First-principles data

| Compound | Space group | Case | Method | Average distance between the defect Be atom and 3 neighboring O atoms [Å] | net spin magnetic moment [μ_B] |
|---|---|---|---|---|---|
| beta-gallium oxide | C2/m | S-Be pair (S_O–Be_Ga), charge -1, at a 4-fold site of Ga and a 3-fold site of O, Cs symmetry | DFT (r2SCAN) | 1.640 | 0 |